Calculated properties

PBE0 predicts that Rb3LaF6 [P21/c] has a calculated direct gap Eg^dir of 8.76 eV, a theoretical density of 3.71 g/cm^3 and a signed distance to the hull of all other phases (positive above) of 17 meV per atom.
r²SCAN predicts that CdI4Sr [Cmcm] has a calculated direct gap Eg^dir of 2.96 eV.
r²SCAN gives AlCdF7Sr [P21/c] a calculated direct gap Eg^dir of 5.94 eV.
r2SCAN+rVV10 predicts that CrO7Pt2 [P21] has a calculated direct gap Eg^dir of 0.25 eV.
r2SCAN+rVV10 gives Pt2S6SiTi [Cmc21] a calculated direct gap Eg^dir of 0.82 eV.
r2SCANh gives monoclinic trilead bis(orthophosphate) [C2/c] a calculated direct gap Eg^dir of 5.01 eV, a theoretical density of 7.26 g/cm^3 and a signed distance to the hull of all other phases (positive above) of -14 meV per atom. As measured, it has a density of 7.43 g/cm³ (low-temperature monoclinic, single crystal, X-ray density).
HSE gives CuLiN4P2 [I-4] a calculated direct gap Eg^dir of 4.07 eV.
HSE predicts that Br2Cl4Cs2ErIn [P4/mnc] (remark: 4f levels left out) has a calculated direct gap Eg^dir of 4.16 eV and a calculated fundamental gap including spin–orbit effects of 4.06 eV.
HSE predicts that Co2Mn6MoNi6O24 [P-3] has a calculated direct gap Eg^dir of 2.60 eV, a theoretical density of 5.85 g/cm^3 and a signed distance to the hull of all other phases (positive above) of 41 meV per atom.
r2SCAN+U+rVV10 predicts that B2Be2CoO6 [R-3] has a calculated direct gap Eg^dir of 3.97 eV.
r²SCAN gives NaPb3PmO5 [P21/m] (remark: 4f levels left out) a calculated direct gap Eg^dir of 3.07 eV.
r²SCAN gives MgO3Ta [P-1] (spin-paired calculation) a calculated direct gap Eg^dir of 0.99 eV.
r2SCAN+rVV10 gives CrHfO5 [Pnma] a calculated direct gap Eg^dir of 1.67 eV.
HSE gives pyrochlore lutetium digermanate a calculated direct gap Eg^dir of 5.40 eV and a calculated fundamental gap including spin–orbit effects of 5.19 eV.
HSE gives ordered PbHf0.5Ti0.5O3 [I4mm] a calculated direct gap Eg^dir of 3.80 eV.
HSE predicts that rhombohedral bismuth iron oxide has a calculated direct gap Eg^dir of 3.48 eV.